With transition-state theory on rev-vdW-DF2//r²SCAN+rVV10, we obtain for bis(ethylcyclopentadienyl)ruthenium adsorbed on a full inhibitor layer of benzotriazole (bound by benzotriazole → C6H5N3*; 1.9 per nm²), less one molecule per cell, on clean Ru(0001) surface (1.57 nm² periodic slab, gas held at 10 Pa) (remark: not checked against measurements; with estimated vibrations) a base-10 logarithm of the equilibrium fractional coverage of the intact adsorbate at 250 °C, without reactions of -1.7.
With transition-state theory on r²SCAN+rVV10, we obtain for a single Mo atom adsorbed on Zn(0001) (remark: this method missed its lab check on barriers; functionals disagree on its spin) a single-path hopping rate in the most favorable direction at 25 °C of 71000 s⁻¹, a single-path hopping rate in the most favorable direction at 100 °C of 3.6e+06 s⁻¹, a single-path hopping rate in the most favorable direction at 250 °C of 3.1e+08 s⁻¹ and a single-path hopping rate in the most favorable direction at 400 °C of 3.6e+09 s⁻¹.